DFT results

compound	space group	case	theory	remark	result
the gas-phase ligand exchange Ni(dmap)2 + Si2H6 → NiH(dmap) + CH3N(CH3)CH2CH(CH3)OSiH2SiH3	-	dmap: 1-dimethylamino-2-propoxide	PBE0-D3(BJ)//ωB97X-D3(BJ)	not checked against measurements	transition-state enthalpy at 298 K (relative to the separated reactants, triplet path, step 1 of 2) 0.5 kJ/mol
amorphous 2:1:3 indium-gallium-zinc oxide	-	O atom (neighbours Zn at 1.95 Å (which has 4 O), Zn at 2.02 Å (4 O), In at 2.14 Å (5 O), In at 2.35 Å (5 O)), quenched sample no. 2, free of defects, convolved with a 1 eV broadening function, energies calibrated on the observed peak of ZnO	r²SCAN with half a core hole	not checked against measurements; a learned potential made the glass	peak cross-section of the O K-edge absorption (1st of 3 peaks) 1.11 Mb; peak cross-section of the O K-edge absorption (2nd of 3 peaks) 1.19 Mb; peak cross-section of the O K-edge absorption (3rd of 3 peaks) 0.67 Mb
bare Nb(110) surface	-	ordered monolayer of the amine C8H19N (R-NH2 → RNH2*, R = octyl)	r²SCAN+rVV10 on rev-vdW-DF2 geometries	this kind of calculation missed its lab check	packing density with the lowest energy per molecule (out of 3.72, 4.34 and 5.21) 3.72 molecules/nm²
germanium-doped cubic SrTiO3 (space group Pm-3m), 6.25% Ti-site substitution, 1.0×10²¹ cm⁻³	-	neutral dopants on a regular lattice, r2SCAN cell of the dopant-free crystal, SOC off	HSE06 on r²SCAN geometries	not checked against measurements	shift on doping of the lowest level into which the conduction band edge splits 0.049 eV; spectral weight of the lowest level into which the conduction band edge splits 83 %; shift on doping of the second-lowest level into which the conduction band edge splits 0.303 eV; spectral weight of the second-lowest level into which the conduction band edge splits 12 %
Si(110) with adsorbed H covering the rest of the surface	-	band of the bend of SiH bonded to Ge and two Si (mixed with the bend of SiH bonded to three Si; 2 modes per cell) at the reacting site after the step SiHCl3(g) → SiHCl2* + Cl* (at two bonded surface atoms (bare Ge and bare Ge)), supercell cross-section 1.3 nm²	r²SCAN+rVV10	the product may have lower forms	share of the named motion in the band 79 %
cluster of 6 bismuth atoms on the otherwise adsorbate-free (110) face of rutile TiO2	-	most favorable adsorption geometry found, cluster unreacted with the surface	DFT (PBEsol)	the same calculation in r2SCAN+rVV10 missed its lab check; depends on the slab's thickness	binding energy per atom against isolated adatoms (positive if bound) 1.52 eV; energy to detach one atom as an isolated adatom 1.35 eV; binding energy per atom against free atoms (positive if bound) 2.56 eV; energy to split into adsorbed clusters of 4 and 2 atoms 1.42 eV; energy to split into adsorbed clusters of 3 and 3 atoms 0.99 eV
bare Cu(111)	-	band of the symmetric Cu-O stretch of O bonded to three Cu and Ru (2 modes per cell) at the reacting site after the step RuO4 → RuO3* + O*, 0.9 nm² cell	DFT (PBEsol)	the product may have lower forms	mean length of the stretching bonds 2.015 Å
zinc-blende GaP	F-43m	N on P's site next to a vacancy of Ga, charge -1, spin 1, about C3v symmetry, nucleus: P with 4 Ga at 2.36 to 2.39 Å, 3.93 Å from the atom with the most spin, mean of 6 alike	r²SCAN on HSE06 geometries	the isotropic part lacks core polarization	isotropic ³¹P hyperfine coupling a 19.2 MHz; axial ³¹P hyperfine coupling b (A∥ = a + 2b) 8.14 MHz